Calculated properties

Compound & Space group & Case & Method & Distance from boron to the furthest atom in its first coordination sphere [Å] & Volume change [%] \\
\hline
AlB$_{5}$P$_{6}$ & Amm2, #38 & under 0.5 GPa pressure & PBE+D3(BJ) & 1.939 & -1.742 \\
Al$_{3}$B$_{5}$N$_{8}$ & Pmm2, #25 & under 1.5 GPa pressure & rev-vdW-DF2 & 1.606 & -3.742 \\